compound  system  method  remark  initial-state chemical shift of the O 1s binding energy from its mean in the defect-free film [eV]  ΔE<sub>B</sub>(O 1s, initial state) with respect to the same site in the defect-free cell [eV]
amorphous InGaZnO<sub>4</sub> generated with a cooling rate of 3 K/ps  O atom (bonded to 2 In and 2 Zn; 3.24 Å from the defect) at interstitial H (charge +1; as a hydroxyl; nearest metals Ga at 2.5 Å, Zn at 2.7 Å, Zn at 2.7 Å, In at 2.8 Å and Zn at 2.8 Å)  DFT-r2SCAN  not checked against measurements; a learned potential made the glass; without the cell's charged background, about 0.2 eV higher per unit of positive charge; with the core hole its sign may differ  -0.08  -0.03
amorphous In-Ga-Zn oxide (In:Ga:Zn = 1:2:1)  O atom (bonded to 1 In, 1 Ga and 1 Zn; to 2 In, 1 Ga and 1 Zn without the defect; 3.67 Å from the defect) at interstitial H (charge -1; as a hydroxyl; nearest metals In at 2.6 Å, Ga at 2.6 Å, In at 2.6 Å, Ga at 2.9 Å and Ga at 3.3 Å)  DFT-r2SCAN  not checked against measurements; a learned potential made the glass; metals trap two of the electrons, and in HSE06 such forms are almost never as stable as charge +1; includes a lasting rearrangement of the glass; without the cell's charged background, about 0.2 eV higher per unit of positive charge; with the core hole its sign may differ  -0.33  -0.72
amorphous In-Ga-Zn oxide (In:Ga:Zn = 2:1:1)  O atom (bonded to 3 In and 1 Zn; 3.06 Å from the defect) at interstitial H (charge -1; as a hydroxyl; nearest metals In at 2.5 Å, In at 2.7 Å, Zn at 2.8 Å, Zn at 2.8 Å and In at 2.9 Å)  DFT-r2SCAN  not checked against measurements; a learned potential made the glass; the structure isn't a minimum in HSE06; metals trap two of the electrons, and in HSE06 such forms are almost never as stable as charge +1; includes a lasting rearrangement of the glass; without the cell's charged background, about 0.2 eV higher per unit of positive charge; with the core hole its sign may differ  0.12  0.37
amorphous oxide of In and Zn in the atomic ratio 1:5  O atom (bonded to 4 Zn; 3.08 Å from the defect) at an O vacancy (charge +2; the missing O was bonded to 4 Zn; nearest metals Zn at 1.7 Å, Zn at 2.1 Å, Zn at 2.9 Å, Zn at 2.9 Å and Zn at 3.0 Å)  DFT-r2SCAN  not checked against measurements; a learned potential made the glass; without the cell's charged background, about 0.2 eV higher per unit of positive charge; with the core hole its sign may differ  -0.27  0.04